Simulation summary

C7H13ClOPdS (space group P-1); r²SCAN+rVV10 shifted to the HSE06 gap; zero-frequency electronic refractive index: 1.84; high-frequency relative permittivity: 3.38; index of refraction at 589 nm: 1.89; birefringence Δn at long wavelengths: 0.165; birefringence (λ = 589 nm): 0.202; Abbe number Vd: 21
C10H10Cl4OTi2 (space group P2_1/c); r²SCAN+rVV10 shifted to the HSE06 gap; zero-frequency electronic refractive index: 1.86; high-frequency relative permittivity: 3.45; index of refraction at 589 nm: 1.93; birefringence Δn at long wavelengths: 0.021; birefringence (λ = 589 nm): 0.029; Abbe number Vd: 16
TlPdTc2O8 (space group P-1); r²SCAN shifted to the HSE06 gap; zero-frequency electronic refractive index: 2.69; high-frequency relative permittivity: 7.26; index of refraction at 589 nm: 2.51; birefringence Δn at long wavelengths: 0.930; birefringence (λ = 589 nm): 0.186; direct absorption onset at α = 1 μm⁻¹: 1.37 eV
CoWTeO6 (space group P2_12_12); r²SCAN+U+rVV10 shifted to the HSE06 gap; zero-frequency electronic refractive index: 2.15; high-frequency relative permittivity: 4.64; index of refraction at 589 nm: 2.22; birefringence Δn at long wavelengths: 0.170; birefringence (λ = 589 nm): 0.197; Abbe number Vd: 24